LDA on r2SCAN+rVV10 geometries predicts that a free-standing HfO2 slab (parent phase: tetragonal P42/nmc, orientation: (001), cation layers: 6) (top and bottom surfaces each with 2 NH3 added per 25 Å², Miller indices of the 3.6 × 3.6 × 5.2 Å cell) (remark: not checked against measurements; it may have no barrier to the lower form; only metastable) has a surface energy (mean of both faces, relative to the crystal and free NH3 at 0 K) of 0.2 J/m², an energy above the monoclinic bulk (space group P21/c), with NH3 referenced to the free molecule at 0 K of 166.1 meV per cation and a total-energy change on adsorption per NH3 added to the pristine slab (negative if stabilizing) of -1.232 eV.